DFT results

- HfGe4SiN8 (space group C2/m): PET-OMat-S (machine-learned potential) ΔHf -0.33 eV/atom
- In5Ni2Zr4 (space group P2/m, #10): PBE ΔHf -0.38 eV/atom
- As2In3P (space group I-4m2, #119): PBEsol ΔHf -0.19 eV/atom
- CsCrI3 (space group P63/mmc): PBE (remark: doubtful: it includes the strain energy of another functional's geometry) ΔHf -1.00 eV/atom
- MgMnO4Pd (space group Imma, #74): PBE+U ΔHf -1.89 eV/atom
- Cs6I4O (space group R-3c, #167): LAK (remark: doubtful: it includes the strain energy of another functional's geometry) ΔHf -1.71 eV/atom
- CdHgMg2Se4 (space group Pmm2, #25): RPBE ΔHf -0.77 eV/atom
- NbO6Pb2Sc (space group P4/mmm, #123): PBEsol ΔHf -2.32 eV/atom
- BaBiFeO6Sr (space group F-43m, #216): PBE (remark: not the ground state) ΔHf -1.83 eV/atom
- O3VY (space group Imma, #74): PBEsol ΔHf -2.95 eV/atom
- CdCuO2 (space group P4/nmm, #129): PBE (remark: doubtful: it includes the strain energy of another functional's geometry) ΔHf -0.47 eV/atom
- CGe4Si3Sn2 (space group Imm2, #44): vdW-DF ΔHf 0.31 eV/atom
- CCrN2W2 (space group Imm2, #44): LDA (remark: not the ground state; doubtful: it includes the strain energy of another functional's geometry) ΔHf -0.26 eV/atom
- Ca6MgTl (space group R-3m): SevenNet-l3i5 (machine-learned potential) ΔHf -0.09 eV/atom
- LaAlPAs (space group Pmm2): PET-MAD-S 1.6 (machine-learned potential) ΔHf -0.83 eV/atom
- Li6BiSbO8 (space group P2): PBE ΔHf -1.73 eV/atom
- AuCdLu6 (space group Pm-3, #200): PBE ΔHf -0.13 eV/atom
- Cd4SSeTe2 (space group Pm, #6): PET-OMAD-S (machine-learned potential) ΔHf -0.47 eV/atom
- AgVTe3O12 (space group P2): PBE+U ΔHf -1.42 eV/atom
- ordered W0.75Mo0.25O3 (space group Cmmm, #65): PBE ΔHf -2.15 eV/atom
- ordered PbSe0.4Te0.6 (space group R3m, #160): PBE ΔHf -0.32 eV/atom
- ordered MgS0.25Se0.75 (space group Pm, #6): PET-MAD-S 1.6+D3(BJ) (machine-learned potential) ΔHf -1.53 eV/atom
- S4Se4V3W (space group P-6m2, #187): PBE+D3(BJ) ΔHf -0.83 eV/atom
- ordered Sn0.1875Ge0.8125 (space group P3m1, #156): r2SCAN+SOC (remark: doubtful: it includes the strain energy of another functional's geometry) ΔHf 0.07 eV/atom
- Sb4STe5 (space group Pm): PET-OMAD-S+D3(BJ) (machine-learned potential) ΔHf -0.14 eV/atom
- CoFe4Ni2Pd (space group P4/mmm, #123): MACE-MPA-0 (machine-learned potential) (remark: doubtful: it relaxed to a cell whose proportions differ from the given one's by over 8%) ΔHf 0.06 eV/atom
- Pb2HfTiO6 (space group P4mm): r²SCAN ΔHf -2.72 eV/atom
- LiCoNbO4 (space group P4322): r²SCAN (remark: doubtful: it includes the strain energy of another functional's geometry) ΔHf -2.23 eV/atom
- AgRu (space group P-6m2, #187): RPBE ΔHf 0.59 eV/atom
- CSSc2 (space group P3m1, #156): PBE ΔHf -0.93 eV/atom
- CaFe2O6Zr (space group R32, #155): BLYP (remark: doubtful: it includes the strain energy of another functional's geometry) ΔHf -2.29 eV/atom
- LiNaO6Ta2 (space group R3, #146): PBE ΔHf -2.68 eV/atom